DFT results

Calculations on KSrCO3F (P-6m2) with PBEsol yield a static k value of 13.